DFT results

[HSE06] CuGaPt2 [P4/mmm, #123]: lowest zone-center optical phonon frequency (negative if imaginary) = 93.68 1/cm
[r2SCAN] LiPd2Sn [Fm-3m]: lowest zone-center optical phonon frequency (negative if imaginary) = 113.8 1/cm